PBEsol + Boltzmann transport predicts that MnP-type RhSi(010) with one Cl adatom per surface cell (surface cell area 142 Å²) (remark: the same calculation in r2SCAN missed its lab check on pure metals) has a degree of diffuse electron scattering, 1 - p (0 when purely specular) of 0.744, a surface-scattering contribution to the resistivity–thickness product per surface, thick-film limit, averaged over current directions of 142.61 μΩ cm nm, a one surface's contribution to (ρ − ρ0)d in a thick film with current along [100] of 235.23 μΩ cm nm, a one surface's contribution to (ρ − ρ0)d in a thick film with current along [001] of 49.99 μΩ cm nm, a non-specular (diffuse) scattering cross section per defect of 1.6 Å² and a defect contribution to resistivity times film thickness, relative to the clean surface and normalized to 1 defect/nm² of 3.01 μΩ cm nm.
PBEsol+SOC + Boltzmann transport gives CsCl-type IrAl(110) with one Cl adatom per surface cell (surface cell area 101 Å²) (remark: the same calculation in r2SCAN missed its lab check on pure metals; a wider cell would probably scatter more) a degree of diffuse electron scattering, 1 - p (0 when purely specular) of 0.270, a surface-scattering contribution to the resistivity–thickness product per surface, thick-film limit, averaged over current directions of 11.73 μΩ cm nm, a one surface's contribution to (ρ − ρ0)d in a thick film with current along [001] of 5.13 μΩ cm nm, a one surface's contribution to (ρ − ρ0)d in a thick film with current along [1-10] of 18.16 μΩ cm nm, a non-specular (diffuse) scattering cross section per defect of 7.8 Å² and a defect contribution to resistivity times film thickness, relative to the clean surface and normalized to 1 defect/nm² of 3.37 μΩ cm nm.
PBEsol + Boltzmann transport gives CsCl-type NiAl(110) under a thin melt-quenched SiOCH layer (layer of 61 atoms per nm², mean of 2 samples, 93 Å² surface cell) (remark: the same calculation in r2SCAN missed its lab check on pure metals; a learned potential made the layer) a degree of diffuse electron scattering, 1 - p (0 when purely specular) of 0.887, a surface-scattering contribution to the resistivity–thickness product per surface, thick-film limit, averaged over current directions of 12.21 μΩ cm nm, a one surface's contribution to (ρ − ρ0)d in a thick film with current along [001] of 8.64 μΩ cm nm and a one surface's contribution to (ρ − ρ0)d in a thick film with current along [1-10] of 15.80 μΩ cm nm.
r²SCAN + Boltzmann transport gives C54 TiSi2(001) roughened by 0.75 monolayer of its own atoms on random lattice sites (mean of 2 samples, 157 Å² surface cell, with a the shortest axis and c the longest) (remark: this method missed its lab check on pure metals; the bare face reconstructs in this cell) a degree of diffuse electron scattering, 1 - p (0 when purely specular) of 0.804, a surface-scattering contribution to the resistivity–thickness product per surface, thick-film limit, averaged over current directions of 13.20 μΩ cm nm, a one surface's contribution to (ρ − ρ0)d in a thick film with current along [100] of 15.01 μΩ cm nm and a one surface's contribution to (ρ − ρ0)d in a thick film with current along [010] of 11.38 μΩ cm nm.